Simulation summary

At the HSE06 (relaxed in HSE06) level, an interstitial O2 molecule in amorphous In-Ga-Zn oxide (In:Ga:Zn = 1:4:1) (remark: a learned potential made the glass; not checked against measurements, and a related check on crystals missed) shows a standard deviation σ of the (0/-2) transition energy level over sites adjoining voids of 0.22 eV, a standard deviation σ of the (0/-1) transition energy level over sites adjoining voids of 0.35 eV and a standard deviation σ of the (-1/-2) transition energy level over sites adjoining voids of 0.28 eV.